Computed values

With r²SCAN, we obtain for the Ti→Cl substitution at the coincident-site-lattice interface of C54 TiSi$_{2}$(001) and 2H (wurtzite) AlN(000$\bar{1}$) with N termination (0.79 nm² per solute atom, 4:9 coincidence of surface unit cells, 0.1° in-plane rotation, strain in AlN of 2.5% and 1.9%, a-axis shortest and c-axis longest) (remark: not checked against measurements; an idealized interface, with no sites tried inside the AlN; may depend strongly on the coverage; the conductor would break within itself first; the fracture surfaces are metastable) a ΔE$_{FS}$ of a substitutional solute, bulk TiSi$_{2}$ site to TiSi$_{2}$ fracture surface (negative if bound) of -7.48 eV. Calculations on P_Ti at the coincidence-site interface between C54 TiSi$_{2}$(001) and Ru(0001) (interface of 1:3 surface cells with one solute atom in each 0.79 nm², lattices rotated 29.9° relative to each other, Ru strain components 2% and 1.4%, shortest cell edge a and longest c) with r²SCAN (remark: not checked against measurements; an idealized interface, with no sites tried inside the Ru; the conductor would break within itself first) yield an E$_{seg}$^FS from substitutional bulk TiSi$_{2}$ to the Ru fracture surface (negative = favorable) of -5.39 eV.